Calculated properties

unimolecular gas-phase decomposition of ZnH(NH2) to ZnH + NH2 by CCSD(T)//ωB97X-D3(BJ) (remark: not checked against measurements) => bond dissociation energy at 0 K 3.74 eV
gas-phase bond fission of SiBrI3 yielding SiBrI2 + I by ωB97M-V//ωB97X-D3(BJ) (remark: not checked against measurements) => bond dissociation energy at 0 K 2.83 eV
gas-phase bond fission of TeBr4 yielding TeBr3 + Br by CCSD(T)//ωB97X-D3(BJ) (remark: not checked against measurements) => bond dissociation energy at 0 K 1.80 eV
gas-phase bond fission of GaCl2Br yielding GaCl2 + Br by PBE0-D3(BJ)//ωB97X-D3(BJ) (remark: not checked against measurements) => bond dissociation energy at 0 K 3.51 eV
gas-phase bond fission of GeOF yielding GeO + F by ωB97M-V//ωB97X-D3(BJ) (remark: not checked against measurements) => bond dissociation energy at 0 K 2.59 eV
gas-phase dissociation ZnMe(CH2tBu) → ZnMe + CH2tBu by B2GP-PLYP-D3(BJ)//ωB97X-D3(BJ) (remark: not checked against measurements) => bond dissociation energy at 0 K 2.97 eV
gas-phase dissociation Ti(CH2SiMe3)Cl3 → TiCl3 + CH2SiMe3 by ωB97M-V//ωB97X-D3(BJ) (remark: not checked against measurements) => bond dissociation energy at 0 K 2.27 eV
gas-phase dissociation LaCl3(SMe2) → LaCl2(SMe2) + Cl by B2GP-PLYP-D3(BJ)//ωB97X-D3(BJ) (remark: not checked against measurements) => bond dissociation energy at 0 K 5.62 eV
gas-phase dissociation Zr(NHMe)(OMe)3 → Zr(OMe)3 + NHMe by ωB97M-V//ωB97X-D3(BJ) (remark: not checked against measurements) => bond dissociation energy at 0 K 3.86 eV
gas-phase bond fission of IrCl(CO)2 yielding Ir(CO)2 + Cl by r2SCAN-D4//ωB97X-D3(BJ) (remark: not checked against measurements; includes a large, rough spin-orbit shift) => bond dissociation energy at 0 K 4.18 eV
gas-phase bond fission of MnOBr yielding MnO + Br by ωB97M-V//ωB97X-D3(BJ) (remark: not checked against measurements; spin-contaminated) => bond dissociation energy at 0 K 3.20 eV
unimolecular gas-phase decomposition of In(OH)3 to In(OH)2 + OH by CCSD(T)//ωB97X-D3(BJ) (remark: not checked against measurements) => bond dissociation energy at 0 K 3.61 eV
gas-phase diatomic SiS dissociating to Si + S by CCSD(T)//ωB97X-D3(BJ) (remark: not checked against measurements) => bond dissociation energy at 0 K 6.21 eV
gas-phase dissociation ZrCpMe → ZrMe + Cp by r2SCAN-D4//ωB97X-D3(BJ) (remark: not checked against measurements; a ground state's spin is unsure) => bond dissociation energy at 0 K 4.47 eV
gas-phase bond fission of GeBrI yielding GeI + Br by CCSD(T)//ωB97X-D3(BJ) (remark: not checked against measurements) => bond dissociation energy at 0 K 3.29 eV
the gas-phase dissociation PhCOOH → C7H5O (SMILES O=[C]c1ccccc1) + OH, parent molecule: benzoic acid by r2SCAN-D4//ωB97X-D3(BJ) (remark: not checked against measurements) => bond dissociation energy at 0 K 4.53 eV
gas-phase bond fission of SiH2ClI yielding SiH2Cl + I by r2SCAN-D4//ωB97X-D3(BJ) (remark: not checked against measurements) => bond dissociation energy at 0 K 3.07 eV
unimolecular gas-phase decomposition of IrCl(CO) to IrCl + CO by B2GP-PLYP-D3(BJ)//ωB97X-D3(BJ) (remark: not checked against measurements) => bond dissociation energy at 0 K 2.73 eV
the gas-phase dissociation Ni(CO)2(N2) → Ni(CO)(N2) + CO by PBE0-D3(BJ)//ωB97X-D3(BJ) (remark: not checked against measurements) => bond dissociation energy at 0 K 1.37 eV
gas-phase dissociation SiMe3(SH) → SiMe3 + SH by PBE0-D3(BJ)//ωB97X-D3(BJ) (remark: not checked against measurements) => bond dissociation energy at 0 K 3.94 eV
gas-phase bond fission of Si2H4 yielding Si2H3 + H, parent molecule: disilene by r2SCAN-D4//ωB97X-D3(BJ) (remark: not checked against measurements) => bond dissociation energy at 0 K 3.30 eV
gas-phase dissociation Ta(SiMe3)F4 → TaF4 + SiMe3 by B2GP-PLYP-D3(BJ)//ωB97X-D3(BJ) (remark: not checked against measurements) => bond dissociation energy at 0 K 2.64 eV
gas-phase dissociation Ru(allyl)Cl(CO)2 → Ru(allyl)(CO)2 + Cl by r2SCAN-D4//ωB97X-D3(BJ) (remark: not checked against measurements) => bond dissociation energy at 0 K 3.20 eV
gas-phase dissociation Ru(CNMe) → Ru + CNMe, CNMe: methyl isocyanide by r2SCAN-D4//ωB97X-D3(BJ) (remark: not checked against measurements; an atom's spin-orbit lowering may be too small) => bond dissociation energy at 0 K 2.19 eV
gas-phase dissociation Ta(NEt)H3 → Ta(NEt)H2 + H by CCSD(T)//ωB97X-D3(BJ) (remark: not checked against measurements) => bond dissociation energy at 0 K 3.43 eV
unimolecular gas-phase decomposition of Mn(OAc)2 to Mn(OAc) + OAc by B2GP-PLYP-D3(BJ)//ωB97X-D3(BJ) (remark: not checked against measurements) => bond dissociation energy at 0 K 4.83 eV
the gas-phase dissociation YCl3(CO) → YCl2(CO) + Cl by B2GP-PLYP-D3(BJ)//ωB97X-D3(BJ) (remark: not checked against measurements) => bond dissociation energy at 0 K 5.15 eV
gas-phase dissociation nOctSH → CH3CH2CH2CH2CH2CH2CH2CH2S + H, parent molecule: 1-octanethiol by PBE0-D3(BJ)//ωB97X-D3(BJ) (remark: not checked against measurements) => bond dissociation energy at 0 K 3.54 eV
the gas-phase dissociation B(CH2SiMe3)Cl2 → BCl2 + CH2SiMe3 by r2SCAN-D4//ωB97X-D3(BJ) (remark: not checked against measurements) => bond dissociation energy at 0 K 4.30 eV
gas-phase bond fission of B(CF3)Cl2 yielding B(CF3)Cl + Cl by r2SCAN-D4//ωB97X-D3(BJ) (remark: not checked against measurements) => bond dissociation energy at 0 K 5.12 eV
gas-phase dissociation MoCl4(PMe3) → MoCl3(PMe3) + Cl by ωB97M-V//ωB97X-D3(BJ) (remark: not checked against measurements; a ground state's spin is unsure) => bond dissociation energy at 0 K 3.29 eV
gas-phase bond fission of ZnCl(OH) yielding Zn(OH) + Cl by CCSD(T)//ωB97X-D3(BJ) (remark: not checked against measurements) => bond dissociation energy at 0 K 4.56 eV